Q: What does r2SCAN meta-GGA give for Bi2InCu2 (P21/m, no. 11) (fixed Au2InBi2 cell) (remark: doubtful)?
A: The average DOS within approximately ±0.2 eV of the Fermi level is 0.393 states/eV per atom.

Q: What does N12 give for In3LiP2Te2 (P-4m2, no. 115)?
A: The incompressibility is 41 GPa.

Q: What does DFT (PBEsol) give for Li2AgAsTe4 (I-42m, no. 121) (remark: doubtful: the gap is so narrow that the bands may be crossed or inverted)?
A: The computed smallest direct gap is 0.201 eV.

Task: estimate the r2SCAN meta-GGA result for TaLu2YO7 (Cmcm, no. 63) (biaxially strained by +0.75% in the (001) plane).
Answer: electron band mass 1.17 m_e

Q: What does DFT (PBEsol) give for 87R-SiC (R3m) (+2.4% biaxial strain in the (0001) plane) (remark: doubtful: the result may have an error that comes from the set-up or the analysis)?
A: The orientationally averaged effective hole mass (harmonic average) is 0.594 m_e.
When unstrained SiC (phase not stated) is measured, the hole mass is 1 m_e (mean value).

Task: estimate the MACE-MPA-0+D3(BJ) (machine-learned potential) result for CuLu3GeS7 (P63, no. 173) (7.5 GPa).
Answer: average volume per atom 17.4 Å^3/atom

Task: estimate the r2SCAN meta-GGA result for ordered SnS0.75Te0.25 (Amm2, no. 38).
Answer: unit-cell parameter a 4.164 Å, unit cell dimension b 11.97 Å, cell length c 8.729 Å, calculated density 5.332 g/cc, mean distance to the closest neighbouring atom 2.803 Å and distance from sulfur to the closest atom in its first coordination shell 2.729 Å

Q: What does AM05 give for Li2IrHg (I4/mmm, no. 139)?
A: The average DOS within approximately ±0.2 eV of the Fermi level is 0.395 states/eV per atom.

Task: estimate the r²SCAN+D3(BJ) result for AgSe2O5 (C2/c, no. 15) (biaxially strained by -4.5% in the (001) plane).
Answer: unit-cell parameter a 11.76 Å, unit cell dimension b 5.327 Å, cell length c 7.831 Å, calculated density 4.958 g/cc, mean distance to the closest neighbouring atom 1.749 Å and distance from selenium to the closest atom in its first coordination shell 1.672 Å

Q: What does PET-OMat-S (machine-learned potential) give for Fe3IrN (Pm-3m)?
A: The G_H is 63.56 GPa, the VRH Young's modulus is 168.5 GPa, the C11 is 267.2 GPa, the C12 is 107.9 GPa, the C44 is 54.62 GPa and the Hill-averaged Poisson ratio is 0.326.

Task: estimate the SevenNet-0 (machine-learned potential) result for Ac2SeH4 (R-3m, no. 166) (remark: without LO-TO splitting).
Answer: highest phonon wavenumber at q = 0 (without LO–TO splitting) 1049 cm⁻¹

Q: What does PBEsol+DMFT give for PdBaS3 (P63/mmc, no. 194)?
A: The computed band gap E_g is 0.43 eV.

Q: What does DFT (PBEsol) give for CaCd2S3 (C2/m) (on the lattice of CaMg2S3)?
A: The electron band mass is 0.42 m_e.

Q: What does r2SCAN meta-GGA give for RhAuCu4 (Pmmm) (+1.5% biaxial strain in the (001) plane)?
A: The average DOS within approximately ±0.2 eV of the Fermi level is 0.690 states/eV per atom, the E_strained − E_unstrained is 2.841 meV per atom and the average in-plane normal stress (+ tensile, − compressive) is 2.300 GPa.

Q: What does r2SCAN meta-GGA give for Sr3Ga3Ge2TaO14 (P321, no. 150)?
A: The electron band mass is 0.45 m_e.

Q: What does DFT (PBEsol) give for Zn2BeMgS4 (I-42m, no. 121)?
A: The E_form is -1.02 eV per atom.